- InGaZnO4 in the amorphous phase, Ga atom (neighbours O at 1.84, 1.84, 1.86 and 1.88 Å; nearest metal Ga at 2.98 Å; 2.39 Å from the defect) at interstitial H (charge +1; as a hydroxyl; nearest metals Ga at 2.4 Å, Zn at 2.5 Å, Zn at 2.7 Å, Zn at 2.8 Å and Ga at 2.9 Å): LAK on r2SCAN geometries (remark: such values missed their lab check; a learned potential made the glass; includes a lasting rearrangement of the glass) quadrupole coupling C_Q of ⁷¹Ga 13.8 MHz, field-gradient asymmetry η 0.62
- densified amorphous SiO2, one triplet O2 molecule, at one cell's lowest site, centred 2.79 Å from the nearest atom of the undisturbed glass, closest contact O to O 2.75 Å, at rest: r2SCAN+rVV10 (remark: the glass is a bond-switching model; the search can miss sites where the gas takes an electron or reacts) harmonic wavenumber of the guest with the glass held still (highest mode) 1630 cm-1, harmonic wavenumber of the guest with the glass held still (2nd highest mode) 170 cm-1, harmonic wavenumber of the guest with the glass held still (3rd highest mode) 110 cm-1, harmonic wavenumber of the guest with the glass held still (4th highest mode) 90 cm-1, harmonic wavenumber of the guest with the glass held still (5th highest mode) 90 cm-1, harmonic wavenumber of the guest with the glass held still (6th highest mode) 50 cm-1
- non-crystalline HfO2 carrying 6.7 OH per nm² of surface, C atom (bonded to 3 H and Si; one of 2 alike) of intact adsorbed SiMe2(NMe2)2, coverage 0.84 per nm²: HSE06 ΔSCF on r2SCAN+rVV10 geometries (remark: its lab check passed, but had no case like this; one small patch, and a learned potential made the glass) core-level C 1s binding energy (from the vacuum level of the adsorbate-free surface, calibrated to one measured line) 288.70 eV
- the aqueous cleavage of the Si-N bond of SiH(OH)2-NHSiH3 (a cluster model of silicon nitride) by acid hydrolysis with H3O⁺, 3 further explicit waters, etchant at 1 mol/L, associative path: ωB97M-V/C-PCM//B3LYP-D4 (remark: this method missed its lab check; the vibrations don't confirm a saddle; ωB97M-V's Si-N barriers are far below those from measured etch rates) Gibbs energy barrier at 25 °C (largest rise from the reactants or any minimum reached first) 30.9 kJ/mol, log10 of the Eyring rate per bond in s⁻¹ (25 °C, 1 mol/L of etchant) 7.4